First-principles data

compound & case & functional & remark & result \\
\hline
hydroxylated α-cristobalite SiO2(101) (single silanols, 4.9 OH/nm²) & Ga atom (bonded to 3 Cl, and to O of the surface) of intact adsorbed GaCl3, adsorption density 0.61 nm⁻² & r²SCAN on r²SCAN+rVV10 geometries & - & Bader charge of Ga (ground state) 1.67 e; Bader charge of Ga (with the core hole, counting its charge) 1.99 e; adsorbate's gain of Bader electrons with the core hole (which overstates the charge transfer) 0.12 \\
loss of a C atom from CCCHCHCC* to the Mo(110) surface, leaving CCHCHCC* + C* & - & RPBE//rev-vdW-DF2 & not checked against measurements & reaction energy (each species adsorbed separately) 0.11 eV \\
hydroxylated alpha-Al2O3 (0001) carrying 15.3 × 10¹⁴ bridging OH/cm² & band of the bend of OH bonded to two Al (the 3rd highest in wavenumber of 3 such; one mode per cell) at the reacting site after the step O-H* + Hf(OMe)4 → O-Hf(OMe)3* + MeOH, in-plane cell area of 1.4 nm² & r²SCAN+rVV10 & such values missed their lab check in r2SCAN+rVV10; the product may have lower forms & harmonic wavenumber 1014 cm-1; harmonic wavenumber with D in place of H 734 cm-1 \\
an isolated pair of neutral P and Hg atoms & lowest electronic state found, spin-unrestricted & scalar-relativistic r²SCAN & - & net number of unpaired spins (2 Å apart) 1; net number of unpaired spins (2.2 Å apart) 3; net number of unpaired spins (2.4 Å apart) 3; net number of unpaired spins (2.6 Å apart) 3 \\
cubic rocksalt (B1) AlN with magnesium and silicon substituting 25% and 25% of the cations, respectively & fully relaxed Al24Mg12Si12N48 supercell, one special quasi-random structure & HSE06 on r²SCAN+rVV10 geometries & this method missed its lab check & calculated band gap (counting any defect levels) 4.95 eV \\
MoOCl adspecies on the Si termination of Mo3Si(110) & - & detailed balance with unit sticking on r²SCAN+rVV10//rev-vdW-DF2 & the same calculation in rev-vdW-DF2 missed its lab check on binding energies & log10 of the desorption rate constant in s⁻¹ (200 °C) -35.0; log10 of the desorption rate constant in s⁻¹ (300 °C) -25.8; log10 of the desorption rate constant in s⁻¹ (400 °C) -19.3 \\
gas-phase protolysis WH2Cp2 + HCl → WHCp2Cl + H2 & - & transition-state theory with Eckart tunneling on ωB97M-V//ωB97X-D3(BJ) & this method missed its lab check on rates & log10 of the reaction probability per collision (100 °C, high-pressure limit) -19.7; log10 of the reaction probability per collision (200 °C, high-pressure limit) -16.2; log10 of the reaction probability per collision (300 °C, high-pressure limit) -14.0; log10 of the reaction probability per collision (400 °C, high-pressure limit) -12.3 \\
HfO2, tetragonal, S.G. P42/nmc, cation sites 6.25% In and 6.25% Ta & fully relaxed Hf28In2Ta2O64 supercell, one special quasi-random structure & PBEsol & not checked against measurements; the tetragonal cell is distorted, and is tetragonal only on average & mean optical permittivity 5.20 \\